Simulation summary

Crystal & Symmetry & Case & Theory & Result \\
\hline
Zn2Hg2CdS5 & R3m & (11-20) face, 4.0 Å thick & HSE06 & surface energy 0.21 J/m^2 \\
CeNi2Si2 & I4/mmm & neutral Ce vacancy, 25-atom cell, from the pure elements & PBEsol & E_form 4.85 eV \\
Ti5Se4 & I4/m & Bi substituting for Ti (7-fold site), 6.67% Bi & r2SCAN & density of states within about 0.4 eV of the Fermi energy 0.680 states/eV per atom \\
InSiTe3 & - & nanosheet & HSE06 & cell length a 7.078 angstrom; mean NN distance 2.565 angstrom; thickness t measured between outermost atomic centres 3.763 angstrom; nearest-neighbor distance averaged over Te atoms 2.505 angstrom \\
InCu4Au4 & I4/m & - & r2SCAN & formation energy -0.04 eV/atom \\
chalcopyrite SnZnAs2 & - & sulfur atom occupying an arsenic lattice site (S_{As}), site fraction 1/16 & MS-PBEl & calculated E_LUMO − E_HOMO 0.000 eV \\
Os2ErSi2 & I4/mmm & (100) face, 4.1 Å thick & SevenNet-0 (machine-learned potential) & surface energy 1.63 J/m^2 \\
Zr2N2O & I4/mmm & (101) face, 7.5 Å thick & LDA & electron affinity χ 3.17 eV \\